With DFT (PBE), we obtain for YNi2B2C (yttrium nickel borocarbide) [I4/mmm] a near-Fermi-level density of states (DOS, window half-width ≈ 0.2 eV) of 0.493 states/eV per atom.